DFT results

PbSnO3/Ba0.5Sr0.5HfO3 on LaInO3(001) was studied in a dielectric-dependent hybrid+SOC, where its valence band offset ΔEv (positive if lower in the second layer) equals 0.744 eV, its computed band gap Eg of the first layer equals 2.99 eV and its computed band gap Eg of the second layer equals 6.00 eV.
Within a dielectric-dependent hybrid+SOC, the β-Al0.5Ga1.5O3/β-Al1.25In0.5Ga0.25O3 heterojunction, strained to β-Ga2O3 (010) (remark: this method failed a lab check: barrier for holes) is found to have a valence band offset ΔEv (positive if lower in the second layer) of 0.213 eV.
Within HSE06+SOC, the Al0.1875Ga0.8125N/In0.125Al0.8125Ga0.0625N heterojunction, strained to GaN (10−10) (remark: this method failed a lab check: barrier for holes) is found to have a valence band offset ΔEv (positive if lower in the second layer) of 0.302 eV.
InAs0.8125P0.1875/Cd0.3125Mg0.6875Se0.625Te0.375 on CdS0.75Te0.25(110) was studied in HSE06+SOC, where its valence band offset ΔEv (positive if lower in the second layer) equals 0.827 eV, its computed band gap Eg of the first layer equals 0.496 eV and its computed band gap Eg of the second layer equals 2.28 eV.
Mg0.3125Zn0.6875O/Mg0.375Zn0.625O on GaN(0001) was studied in HSE06+SOC (remark: this method failed a lab check: barrier for holes), where its valence band offset ΔEv (positive if lower in the second layer) equals 0.0991 eV.
the LaAl0.5Sc0.5O3/SrHf0.25Sn0.75O3 heterojunction, strained to Ba0.5Pb0.5Zr0.5Ge0.5O3 (001) was studied in a dielectric-dependent hybrid+SOC, where its valence band offset ΔEv (positive if lower in the second layer) equals 0.612 eV, its computed band gap Eg of the first layer equals 6.21 eV and its computed band gap Eg of the second layer equals 5.40 eV.
the KNbO3/PbZr0.75Sn0.25O3 heterojunction, strained to KNbO3 (001) was studied in a dielectric-dependent hybrid+SOC, where its valence band offset ΔEv (positive if lower in the second layer) equals -0.697 eV, its computed band gap Eg of the first layer equals 2.89 eV and its computed band gap Eg of the second layer equals 2.97 eV.
the KTaO3/SrSn0.5Ti0.5O3 heterojunction, strained to SrTiO3 (001) was studied in a dielectric-dependent hybrid+SOC, where its valence band offset ΔEv (positive if lower in the second layer) equals 0.121 eV, its computed band gap Eg of the first layer equals 3.85 eV and its computed band gap Eg of the second layer equals 5.31 eV.
the KTa0.25Sb0.75O3/KTaO3 heterojunction, strained to SrTiO3 (001) was studied in a dielectric-dependent hybrid+SOC, where its valence band offset ΔEv (positive if lower in the second layer) equals -0.362 eV, its computed band gap Eg of the first layer equals 3.58 eV and its computed band gap Eg of the second layer equals 3.85 eV.
the K0.5Ag0.5NbO3/BaTiO3 heterojunction, strained to BiScO3 (001) was studied in a dielectric-dependent hybrid+SOC, where its valence band offset ΔEv (positive if lower in the second layer) equals 0.0922 eV, its computed band gap Eg of the first layer equals 2.71 eV and its computed band gap Eg of the second layer equals 3.14 eV.
the Ge/Al0.25Ga0.75As0.9375P0.0625 heterojunction, strained to Ge (110) was studied in HSE06+SOC, where its valence band offset ΔEv (positive if lower in the second layer) equals 0.777 eV, its computed band gap Eg of the first layer equals 0.716 eV and its computed band gap Eg of the second layer equals 1.67 eV.
Within a dielectric-dependent hybrid+SOC, the KTa0.75Nb0.25O3/PbHfO3 heterojunction, strained to PbHfO3 (001) is found to have a valence band offset ΔEv (positive if lower in the second layer) of -0.590 eV, a computed band gap Eg of the first layer of 3.20 eV and a computed band gap Eg of the second layer of 3.48 eV.
the β-In0.25Ga1.75O3/β-Al0.75In0.5Ga0.75O3 heterojunction, strained to β-Ga2O3 (001) was studied in a dielectric-dependent hybrid+SOC (remark: this method failed a lab check: barrier for holes), where its valence band offset ΔEv (positive if lower in the second layer) equals -0.102 eV.
Within HSE06+SOC, the Mg0.1875Zn0.8125O/ZnO heterojunction, strained to Al0.25Ga0.75N (0001) (remark: this method failed a lab check: barrier for holes) is found to have a valence band offset ΔEv (positive if lower in the second layer) of -0.142 eV.
the Ba0.5Pb0.5ZrO3/BaSnO3 heterojunction, strained to LaInO3 (001) was studied in a dielectric-dependent hybrid+SOC, where its valence band offset ΔEv (positive if lower in the second layer) equals 0.959 eV, its computed band gap Eg of the first layer equals 4.29 eV and its computed band gap Eg of the second layer equals 3.04 eV.
Within a dielectric-dependent hybrid+SOC, the BaSn0.25Ti0.75O3/BaSnO3 heterojunction, strained to SrHfO3 (001) is found to have a valence band offset ΔEv (positive if lower in the second layer) of 0.539 eV, a computed band gap Eg of the first layer of 3.40 eV and a computed band gap Eg of the second layer of 3.26 eV.
the AlAs/Zn0.25Mg0.75S heterojunction, strained to Ge (110) was studied in HSE06+SOC, where its valence band offset ΔEv (positive if lower in the second layer) equals 2.00 eV, its computed band gap Eg of the first layer equals 1.97 eV and its computed band gap Eg of the second layer equals 3.98 eV.
Within a dielectric-dependent hybrid+SOC, the Sr0.5Pb0.5HfO3/KTa0.75Nb0.25O3 heterojunction, strained to NdScO3 (001) is found to have a valence band offset ΔEv (positive if lower in the second layer) of 0.960 eV, a computed band gap Eg of the first layer of 4.10 eV and a computed band gap Eg of the second layer of 3.40 eV.
Within a dielectric-dependent hybrid+SOC, the BaZrO3/KNbO3 heterojunction, strained to SrZrO3 (001) is found to have a valence band offset ΔEv (positive if lower in the second layer) of -0.641 eV, a computed band gap Eg of the first layer of 5.28 eV and a computed band gap Eg of the second layer of 2.67 eV.
Within a dielectric-dependent hybrid+SOC, the Ca0.5Pb0.5HfO3/Ba0.5Ca0.5ZrO3 heterojunction, strained to Ca0.5Pb0.5HfO3 (001) is found to have a valence band offset ΔEv (positive if lower in the second layer) of 1.54 eV, a computed band gap Eg of the first layer of 4.39 eV and a computed band gap Eg of the second layer of 5.54 eV.
Al0.125Ga0.875N/Al0.6875Ga0.3125N on GaN(0001) was studied in HSE06+SOC (remark: this method failed a lab check: barrier for holes), where its valence band offset ΔEv (positive if lower in the second layer) equals 0.298 eV.
InP0.0625Sb0.9375/Cd0.5625Mg0.4375Te on MgTe(110) was studied in HSE06+SOC, where its valence band offset ΔEv (positive if lower in the second layer) equals 1.04 eV, its computed band gap Eg of the first layer equals 0.0630 eV and its computed band gap Eg of the second layer equals 1.97 eV.
Within a dielectric-dependent hybrid+SOC, the KNbO3/SrSnO3 heterojunction, strained to SrSnO3 (001) is found to have a valence band offset ΔEv (positive if lower in the second layer) of 0.734 eV, a computed band gap Eg of the first layer of 2.80 eV and a computed band gap Eg of the second layer of 4.28 eV.
the GaN/In0.25Al0.0625Ga0.6875N heterojunction, strained to GaN (10−10) was studied in HSE06+SOC (remark: this method failed a lab check: barrier for holes), where its valence band offset ΔEv (positive if lower in the second layer) equals -0.237 eV.